DFT (PBEsol) gives In4AlP2N3 in Imm2, no. 44 a bulk elastic modulus of 106 GPa. SCAN gives ZrGaAl2 in I4/mmm (at 10 GPa) a density of electronic states g(E) within roughly 0.2 eV on either side of the Fermi level of 0.284 states/eV per atom and an average v_F of 7.151 10⁵ m/s. DFT (PBEsol) predicts that lutetium gallium nitride (LuGa2N3) in Imm2, no. 44 (remark: without LO-TO splitting) has a top zone-centre optical mode of 631 cm^-1. r2SCAN meta-GGA predicts that ordered CdSiP0.5Sb0.5As in C2, no. 5 (+2% uniaxial deformation along [010]) (remark: without LO-TO splitting) has a top zone-centre optical mode of 446 cm^-1.